Crystal; Case; Theory; Remark; ΔE relative to wurtzite [meV per formula unit]
Hf-doped layered hexagonal AlN with charge-compensating cation vacancies (Hf on 18.8%, vacancies on 6.25% of cation sites), layers held flat; zero external stress, random alloy modelled by one Al36Hf9N48 SQS; DFT-LDA; not checked against measurements; 54.9